| formula | symmetry | method | result |
|---|---|---|---|
| La$_2$PtAgZn | P2$_1$/m | r2SCAN meta-GGA | interband ε2 (0.5 eV) 88; interband ε2 (0.75 eV) 57; interband ε2 (1 eV) 42; interband ε2 (1.25 eV) 29; interband ε2 (1.5 eV) 21; interband ε2 (2 eV) 14 |
| LaNiO3 | Pnma | r2SCAN+U | field gradient Vzz (La) -7.61 ×10²¹ V/m²; field gradient's asymmetry (La) 0.52; quadrupole coupling size (La) 37.9 MHz; highest NQR line (La) 7.89 MHz |
| CaAuSb | R3m | r2SCAN+rVV10 | permittivity at 633 nm (ε1) 10; permittivity at 633 nm (ε2) 15 |
| Mg$_2$GaSbN$_4$ | Pmn2$_1$ | r2SCAN meta-GGA | bulk over shear modulus 1.92; longitudinal sound speed 7.12 km/s; transverse sound speed 3.95 km/s; mean sound speed 4.39 km/s; Debye temperature 559 K; minimum lattice thermal conductivity 1.5 W/(m K) |